Q: What does r2SCAN+rVV10 give for Ce5Fe2B6 (R-3m)?
A: The D(E) averaged from about 0.4 eV below to about 0.4 eV above EF is 0.956 states/eV per atom.

Q: What does HSE12s give for a neutral Si antisite on the Cu site (Si_Cu) in ordered Zr0.5Ti0.5CuSi2 (P4mm) (periodic cell with 32 atoms)?
A: The D(E) averaged from about 0.4 eV below to about 0.4 eV above EF is 0.205 states/eV per atom.